Compound; Symmetry; System; Method; d_min(Ni–Ni) [Å]; Minimum interatomic distance r_min for Ni-Si pairs [Å]; d_min(Si–Si) [Å]
NiSi2; Fm-3m; randomly placed Ni vacancies, 2.9 per 100 lattice sites, or 9% of the Ni sites; DFT-PBEsol; 3.69; 2.30; 2.40